Within r²SCAN, an extra Cr atom in hydrogenated amorphous silicon carbonitride (SiCN:H) with 39% H (charge +2, mean over cells' lowest sites) (remark: this method missed its lab check; the glass is a bond-switching model) is found to have a distance between Cr and the closest atom of 1.97 Å.
Within r²SCAN, Cr dissolved interstitially in amorphous silicon nitride SiN:H with 20% H (charge +2, mean over cells' lowest sites) (remark: this method missed its lab check; the glass is a bond-switching model; the guest binds to a flaw of the glass in some cells) is found to have a distance between Cr and the closest atom of 1.98 Å.
Chromium replacing tantalum at the pure screw (1/2)⟨111⟩ dislocation in tantalum (Im-3m) (Burgers vector 1/2⟨111⟩, line along ⟨111⟩, one defect per 8.5 Å of line) was studied in PBEsol, where its d_NN(Cr) at the dislocation core equals 2.65 Å, its net charge of Cr at the dislocation core from Löwdin population analysis equals 0.34 e, its distance of the lowest-energy site from the dislocation core centre equals 3.0 Å and its percentage excess in Voronoi volume at its preferred site in the pristine core equals 0.6 %.